Ir(111)-(2×2)-O (θ = 1/4, fcc sites), surface Ir atom (bonded to 9 Ir, and to 2 C of the adsorbate; 1.1 Å below the adsorbate-free surface's top heavy atom; one of 2 alike) beside intact adsorbed aniline, θ = 0.98 nm⁻² / r²SCAN ΔSCF on r²SCAN+rVV10 geometries (remark: its lab check passed, but had no case like this; a bond of the surface opens) / Ir 4f7/2 binding energy (referenced to the Fermi level, calibrated to one measured line) 60.74 eV / Ir 4f7/2 relative binding energy (substrate line set to zero) -0.07 eV / initial-state contribution to the Ir 4f7/2 core-level shift relative to the substrate peak -0.27 eV / final-state (screening) contribution to the Ir 4f7/2 binding energy shift from the substrate line 0.20 eV